DFT (PBEsol) gives PdNi3 [Cmmm, no. 65] (uniaxially strained by +1% along [001]) a D(E) averaged from about 0.2 eV below to about 0.2 eV above E_F of 1.717 states/eV per atom, a spin polarization near the Fermi level of -80.56 % and a largest local spin magnetic moment μ_spin of 0.797 Bohr magnetons.
PW91 gives NbTi3Si4 [Pmmm, no. 47] a D(E) averaged from about 0.2 eV below to about 0.2 eV above E_F of 0.624 states/eV per atom.
r2SCAN meta-GGA predicts that C40 VSi2 [P6422] (-0.8% uniaxial strain along [11-20]) has a D(E) averaged from about 0.2 eV below to about 0.2 eV above E_F of 0.546 states/eV per atom, an E_strained − E_unstrained of 1.038 meV atom⁻¹ and a uniaxial stress (+ tensile, − compressive) of -3.155 GPa.
PBE+D3(BJ) gives Ga4S3Se3 [P2/m, no. 10] (remark: doubtful) a D(E) averaged from about 0.2 eV below to about 0.2 eV above E_F of 0.178 states/eV per atom.
WC gives Pt2Al3 [P-3m1, no. 164] a D(E) averaged from about 0.2 eV below to about 0.2 eV above E_F of 0.176 states/eV per atom.
r2SCAN meta-GGA gives WTiN2 [P-3m1, no. 164] (at the lattice parameters of WMoN2) a D(E) averaged from about 0.2 eV below to about 0.2 eV above E_F of 0.203 states/eV per atom and an average Fermi velocity of 4.148 10⁵ m/s.
DFT (PBEsol) predicts that CaYPS [P4/mmm, no. 123] (-1.6% (100) biaxial strain) has a D(E) averaged from about 0.2 eV below to about 0.2 eV above E_F of 0.037 states/eV per atom, an E_strained − E_unstrained of 5.980 meV atom⁻¹ and a mean in-plane stress σ_∥ (positive = tensile) of -2.603 GPa.
r2SCAN meta-GGA predicts that Fe2Co3Ni3 [Pmmm, no. 47] (+4.5% (001) biaxial strain) has a D(E) averaged from about 0.2 eV below to about 0.2 eV above E_F of 0.632 states/eV per atom, a spin polarization near the Fermi level of -57.73 % and a largest local spin magnetic moment μ_spin of 3.112 Bohr magnetons.
DFT (PBE) gives TaWC2 [R-3m, no. 166] (uniaxially strained by +1.2% along [0001]) a D(E) averaged from about 0.2 eV below to about 0.2 eV above E_F of 0.381 states/eV per atom, an average Fermi velocity of 7.471 10⁵ m/s, an E_strained − E_unstrained of 2.036 meV atom⁻¹ and a uniaxial stress (+ tensile, − compressive) of 5.057 GPa.
DFT (PBEsol) predicts that L12 ScIn3 (+1% (001) biaxial strain) has a D(E) averaged from about 0.2 eV below to about 0.2 eV above E_F of 0.492 states/eV per atom, an average Fermi velocity of 5.971 10⁵ m/s, an E_strained − E_unstrained of 1.450 meV atom⁻¹ and a mean in-plane stress σ_∥ (positive = tensile) of 1.217 GPa.
r2SCAN meta-GGA gives TiCr3O6 [R3, no. 146] a D(E) averaged from about 0.2 eV below to about 0.2 eV above E_F of 0.447 states/eV per atom, a spin polarization near the Fermi level of 84.75 % and a largest local spin magnetic moment μ_spin of 2.585 Bohr magnetons.
r2SCAN meta-GGA gives Zr2CSn MAX phase (uniaxial ε_[11-20] = +1.6%, ε_⊥ = 0) a D(E) averaged from about 0.2 eV below to about 0.2 eV above E_F of 0.375 states/eV per atom, an E_strained − E_unstrained of 3.248 meV atom⁻¹ and a uniaxial stress (+ tensile, − compressive) of 3.680 GPa.